Calculated properties

Calculations on substitutional Au at the Σ5(210)[001] symmetric tilt grain boundary in fcc Cu (0 K tensile test normal to the grain boundary with no lateral cell relaxation, one Au atom for every 0.14 nm² of boundary, 30-site bicrystal model measuring 3.6 Å in its narrowest direction with a boundary every 12 Å) with r²SCAN yield a ½(σxx + σyy) at peak σzz, z along the loading normal, tension positive of 12.8 GPa and a shear stress τ on the boundary plane at maximum σn of 0.0 GPa. Calculations on a perfect crystal of fluorite NiSi2 (T = 0 K, uniaxial strain along the (111) normal, lateral lattice fixed and shear held at zero, smallest cell, slip excluded) with r²SCAN yield a ½(σxx + σyy) at peak σzz, z along the loading normal, tension positive of 11.6 GPa.